[r2SCAN+U] rhombohedral Eu2Cu3Ag6In8 (R-3m): total-energy difference between valence configurations (trivalent minus divalent) = 1.1 eV per ion, volume contraction on going from the divalent to the trivalent state = 2.8 %